DFT results

Compound & Symmetry & Method & Result \\
\hline
Tb2CuB8O16 & P21/c & r2SCAN+U & V_zz(Cu) -18.1 ×10²¹ V/m²; asymmetry parameter of the electric field gradient at Cu 0.14; magnitude of the Cu quadrupole coupling constant 96.3 MHz; maximum copper nuclear quadrupole resonance (NQR) frequency 48.3 MHz \\
triclinic Rb2B4O5(OH)4·H2O & P-1 & r2SCAN+SOC & valence-band spin splitting Δ_v 0.00 meV; valence-band spin-splitting strength α_v 0.00 eV Å; CB spin splitting 0.00 meV; coefficient α of the linear-in-k spin splitting in the conduction band 0.00 eV Å \\
monoclinic VMoNi4 & C2/m & r2SCAN & interband ε_2 at 3 eV 24; interband ε_2 at 5 eV 8.4 \\
rhombohedral Sc4RhCu2Al & R-3m & r2SCAN & Sc 3d PDOS per atom integrated over occupied states 1.9; normalized first moment of the occupied Sc 3d projected density of states about E_F -2.04 eV; Rh 4d PDOS per atom integrated over occupied states 8.4; normalized first moment of the occupied Rh 4d projected density of states about E_F -2.89 eV; Cu 3d PDOS per atom integrated over occupied states 9.7; normalized first moment of the occupied Cu 3d projected density of states about E_F -3.30 eV \\
huntite-type gadolinium iron borate & - & r2SCAN+U & B_0 181 GPa \\
triclinic Ba2C2I & P-1 & r2SCAN+rVV10 & C24 -2.2 GPa; C25 2.4 GPa; C26 1.2 GPa; C34 0.4 GPa; C35 0.8 GPa; C36 0.8 GPa \\
Ca2SnN & Cmcm & r2SCAN & density of states at the Fermi level with spin-orbit coupling 0.17 per eV per atom \\
CaY5Mg6 & Immm & r2SCAN & D(E_F) 0.81 per eV per atom \\